compound  space group  theory  result
In6IrCl10  P-1  r2SCAN+rVV10  minimum indium–chlorine bond distance d_min 2.49 angstrom; minimum indium–iridium bond distance d_min 2.56 angstrom
FePt2Au  P4/mmm  DFT-r2SCAN  minimum iron–platinum bond distance d_min 2.62 angstrom; shortest Au–Au distance 2.85 angstrom
C12H10Br2N2Zn  P-1  r2SCAN+rVV10  minimum hydrogen–carbon bond distance d_min 1.08 angstrom; shortest C–C distance 1.34 angstrom; minimum nitrogen–carbon bond distance d_min 1.34 angstrom; minimum nitrogen–zinc bond distance d_min 2.04 angstrom; minimum zinc–bromine bond distance d_min 2.35 angstrom
RbMgSbSe3  P21/m  r2SCAN+rVV10  minimum magnesium–selenium bond distance d_min 2.56 angstrom; minimum antimony–selenium bond distance d_min 2.60 angstrom; minimum rubidium–selenium bond distance d_min 3.46 angstrom